Simulation summary

Calculations on an In atom (bonded to 5 O and 1 H; to 5 O without the defect; 2.11 Å from the defect) at an O vacancy holding two H (charge +2; as one H on metal and a hydroxyl; the missing O was bonded to 3 In and 1 Ga; nearest metals Ga at 1.9 Å, In at 2.3 Å, In at 2.4 Å, In at 2.6 Å and In at 3.5 Å) in a-InGaZnO4 at a low density of 5.53 g/cm³ with r²SCAN (remark: such values missed their lab check, which had only other elements; a learned potential made the glass; includes a lasting rearrangement of the glass) yield a quadrupole coupling C_Q of ¹¹⁵In of 246 MHz and a field-gradient asymmetry η of 0.66.

With HSE06 on r2SCAN geometries, we obtain for an In atom (bonded to 5 O; 3.52 Å from the defect) at an O vacancy holding two H (charge 0; as two H on metals; the missing O was bonded to 1 In, 1 Ga and 1 Zn; nearest metals Zn at 1.5 Å, Ga at 2.0 Å, In at 2.2 Å, Ga at 2.8 Å and Zn at 3.7 Å) in amorphous In-Ga-Zn oxide (In:Ga:Zn = 2:1:1) (remark: such values missed their lab check, which had only other elements; a learned potential made the glass) a quadrupole coupling C_Q of ¹¹⁵In of -113 MHz.

Calculations on an In atom (bonded to 5 O at 2.02 to 2.26 Å) in amorphous In-Ga-Zn oxide (In:Ga:Zn = 2:1:2) (defect-free, quenched sample 4) with r²SCAN (remark: such values missed their lab check, which had only other elements; a learned potential made the glass) yield a quadrupole coupling C_Q of ¹¹⁵In of 220 MHz and a field-gradient asymmetry η of 0.26.

Calculations on an In atom (neighbours O at 2.07, 2.14, 2.16, 2.17 and 2.22 Å; nearest metal Zn at 2.86 Å; 2.66 Å from the defect) at interstitial H (charge +1; as a hydroxyl; nearest metals Zn at 2.4 Å, Zn at 2.6 Å, Zn at 2.6 Å, In at 2.7 Å and In at 2.8 Å) in In-Zn-O in the amorphous phase (In:Zn at. ratio 1:2) with HSE06 on r2SCAN geometries (remark: such values missed their lab check, which had only other elements; a learned potential made the glass) yield a quadrupole coupling C_Q of ¹¹⁵In of 169 MHz and a field-gradient asymmetry η of 0.73.

Calculations on an In atom (bonded to 6 O; 3.73 Å from the defect) at an O vacancy holding two H (charge +2; as one H on metal and a hydroxyl; the missing O was bonded to 2 In and 2 Ga; nearest metals Ga at 1.8 Å, Ga at 2.2 Å, In at 2.4 Å, In at 2.5 Å and Zn at 3.5 Å) in non-crystalline In–Ga–Zn oxide with [In]:[Ga]:[Zn] = 4:2:3 with r²SCAN (remark: such values missed their lab check, which had only other elements; a learned potential made the glass) yield a quadrupole coupling C_Q of ¹¹⁵In of -111 MHz and a field-gradient asymmetry η of 0.68.

With r2SCAN with semicore states, we obtain for an In atom (bonded to 5 O at 2.11 to 2.19 Å) in In-Zn-O in the amorphous phase (In:Zn at. ratio 2:1) (pristine structure from quench run 2) (remark: such values missed their lab check, which had only other elements; a learned potential made the glass; the sign means little, as η is near 1) a quadrupole coupling C_Q of ¹¹⁵In of 57 MHz.

With LAK on r2SCAN geometries, we obtain for an In atom (neighbours O at 2.13, 2.14, 2.16 and 2.18 Å; H at 1.77 Å; nearest metal In at 3.18 Å; 1.77 Å from the defect) at interstitial H (charge -1; as H on metal; nearest metals In at 1.8 Å, In at 2.0 Å, Ga at 3.3 Å, Ga at 3.4 Å and Ga at 3.5 Å) in In-Ga-O in the amorphous phase (In:Ga at. ratio 3:1) (remark: such values missed their lab check, which had only other elements; a learned potential made the glass; usually not the lowest form at this charge; includes a lasting rearrangement of the glass) a quadrupole coupling C_Q of ¹¹⁵In of -244 MHz and a field-gradient asymmetry η of 0.21.

Calculations on an In atom (bonded to 5 O; 4.00 Å from the defect) at an O vacancy (charge +2; the missing O was bonded to 3 In; nearest metals In at 2.5 Å, In at 2.9 Å, In at 3.2 Å, In at 3.6 Å and In at 3.8 Å) in amorphous In2O3 with LAK on r2SCAN geometries (remark: such values missed their lab check, which had only other elements; a learned potential made the glass; includes a lasting rearrangement of the glass; the sign means little, as η is near 1) yield a quadrupole coupling C_Q of ¹¹⁵In of -150 MHz.

With r²SCAN, we obtain for an In atom (bonded to 6 O; 3.47 Å from the defect) at an O vacancy (charge +2; the missing O was bonded to 1 In and 3 Zn; nearest metals Zn at 1.8 Å, Zn at 2.4 Å, Zn at 2.5 Å, Zn at 2.9 Å and In at 3.2 Å) in non-crystalline In–Ga–Zn oxide with [In]:[Ga]:[Zn] = 5:1:6 (remark: such values missed their lab check, which had only other elements; a learned potential made the glass) a quadrupole coupling C_Q of ¹¹⁵In of 159 MHz and a field-gradient asymmetry η of 0.58.